First-principles data

[DFT (PBEsol)] Co (P6_3/mmc, hexagonal), constant hydrostatic P = 8 GPa, tension ∥ [0001], other σij relaxed, σ and ε referenced to the state under P alone (remark: past the first instability in PBEsol): ρv² of the slowest elastic wave at 12.5% elongation = 36.3 GPa, ρv² of the slowest elastic wave at 20% elongation = -2.9 GPa
[r2SCAN meta-GGA] AlN (F-43m, cubic), tensile loading in the [111] direction, uniaxial stress state: ρv² of the slowest elastic wave at 12.5% elongation = 50.0 GPa